[r2SCAN+rVV10] OH-terminated α-cristobalite SiO2(101) with 4.9 single Si-OH groups per nm², gain peak (mostly the bend of OH bonded to Al and Si) in the infrared difference spectrum (after less before, reacting groups only, field normal to the surface, 20 cm-1 line width) of the step O-SiMe3* + AlCl3 → O-AlCl2* + SiMe3Cl (earlier: SiMe3(NMe2) binds at O-H and loses NMe2 as HNMe2), cell area 1.6 nm² (remark: such values missed their lab check in r2SCAN+rVV10; the product may have lower forms): harmonic wavenumber = 1261 cm-1
[rev-vdW-DF2] a-InGaZnO4 (6.9 OH/nm²), band of the Ga-O stretch of OH bonded to Ga (one mode per cell) at the reacting site before the step O-Si(SiCl3)Cl2* + H2O → O-Si(SiCl3)Cl(OH)* + HCl (earlier: Si2Cl6 binds at O-H and loses Cl as HCl; SiCl3 = trichlorosilyl), cell area 1.2 nm² (remark: such values missed their lab check in r2SCAN+rVV10; one small patch, and a learned potential made the glass): harmonic wavenumber = 597 cm-1
[r2SCAN meta-GGA] zinc-blende InP, Li atom occupying an In lattice site, charge -2, Td symmetry, local vibrational mode: the 2nd highest of 3, mostly of atoms other than the defect's Li, in a phonon gap (remark: its lab check passed, but had no case like this): harmonic wavenumber = 266 cm-1, harmonic wavenumber (64-site cell, one k-point) = 264 cm-1
[r2SCAN+rVV10] H-passivated Si(100)-2×1 surface made up of H–Si–Si–H dimers, band of the skeletal bend at N bonded to two C and Hf (mixed with the skeletal bend at Hf bonded to three N and Si; the 2nd highest in wavenumber of 3 such; one mode per cell) at the reacting site after the step Si-H* + Hf(NEt2)4 → Si-Hf(NEt2)3* + HNEt2, cell area 1.2 nm² (remark: the product may have lower forms): harmonic wavenumber = 479 cm-1, harmonic wavenumber with D in place of H = 426 cm-1
[r2SCAN+rVV10] bare Mo(110), band of the C-H stretch of CH3 bonded to In and Mo (the lower in wavenumber of 2 such; one mode per cell) at the reacting site after the step InMe3 → InMe2* + Me*, 1.1 nm² cell (remark: such values missed their lab check in r2SCAN+rVV10; the product may have lower forms): harmonic wavenumber = 2550 cm-1, anharmonic wavenumber (Morse estimate) = 2418 cm-1, harmonic wavenumber with D in place of H = 1859 cm-1
[r2SCAN+rVV10] bare Al(111), band of the skeletal bend at CH bonded to two C (mixed with the skeletal bend at CH bonded to Al and two C; the lower in wavenumber of 2 such; one mode per cell) at the reacting site after the step RuCp2 → Ru(C5H5)* + C5H5*, 1.1 nm² cell (remark: such values missed their lab check in r2SCAN+rVV10; the product may have lower forms): harmonic wavenumber = 591 cm-1, harmonic wavenumber with D in place of H = 530 cm-1
[r2SCAN+rVV10] β-Si3N4(0001) with NH2 and NH coverages of 6.0 and 6.0 nm⁻², band of the wag of NH2 bonded to Hf and Si (mixed with the twist of NH2 bonded to Hf and Si; the highest in wavenumber of 3 such; one mode per cell) at the reacting site after the step N-H* + HfCl4 → N-HfCl3* + HCl, cell area 1.5 nm² (remark: such values missed their lab check in r2SCAN+rVV10; the product may have lower forms): harmonic wavenumber = 950 cm-1
[rev-vdW-DF2] (2×2)-O/Ru(0001), 0.25 ML in hcp hollow sites, band of the O-C stretch of CH3 bonded to O (one mode per cell) at the reacting site after the step MeOH → OMe* + H* (MeOH dissociates at a bond to H), cell area 1.0 nm² (remark: such values missed their lab check in r2SCAN+rVV10; the product may have lower forms): harmonic wavenumber = 975 cm-1
[rev-vdW-DF2] hydroxylated α-Al2O3(0001) with a bridging OH density of 15.3 nm⁻², band of the Al-O stretch of OH bonded to two Al (mixed with the bend of OH bonded to two Al; one mode per cell) at the reacting site before the step O-H* + (O)2MoF4* → (O)3MoF3* + HF (earlier: MoF6 binds at O-H and loses F as HF, then the grafted group loses F as HF to another O-H), cell area 1.4 nm² (remark: such values missed their lab check in r2SCAN+rVV10; less sure, as it couples to atoms that were held): harmonic wavenumber = 704 cm-1
[rev-vdW-DF2] hydroxylated (-111)-oriented monoclinic HfO2 surface with 2.3 × 10¹⁴ terminal and 2.3 × 10¹⁴ bridging OH per cm², band of the twist of CH2 bonded to Al and C (mixed with the rock of CH3 bonded to C; one mode per cell) at the reacting site after the step O-H* + AlEt3 → O-AlEt2* + C2H6, cell area 1.3 nm² (remark: such values missed their lab check in r2SCAN+rVV10; the product may have lower forms): harmonic wavenumber = 1214 cm-1
[rev-vdW-DF2] bare Ir(111) surface, band of the antisymmetric C-H stretch of CH3 bonded to N (mixed with the C-H stretch of CH3 bonded to N; the 2nd highest in wavenumber of 3 such; 9 modes per cell) at the reacting site after the step Ti(NMe2)4 → Ti(NMe2)3* + NMe2*, cell area 1.0 nm² (remark: such values missed their lab check in r2SCAN+rVV10; the product may have lower forms): harmonic wavenumber (intensity-weighted mean) = 2932 cm-1
[r2SCAN meta-GGA] 4H-SiC in P63mc, B-Ga pair (B_{Si}–Ga_{Si}), 4H polytype, charge -1, C1 symmetry, local vibrational mode: the 3rd highest of 3, in a phonon gap (remark: its lab check passed, but had no case like this): harmonic wavenumber = 656 cm-1, harmonic wavenumber (96-site cell, one k-point) = 656 cm-1, harmonic wavenumber (¹⁰B in place of ¹¹B at the defect's B) = 660 cm-1, harmonic wavenumber (¹³C in place of ¹²C at a C 1.68 Å from the defect's B) = 648 cm-1
[HSE06 at r2SCAN's lattice] hexagonal GaN, F-P pair (F_{N}–P_{N}), charge +2, Cs symmetry, local vibrational mode: the highest of 4, in a phonon gap (remark: its lab check passed, but had no case like this): harmonic wavenumber (72-site cell, one k-point) = 512 cm-1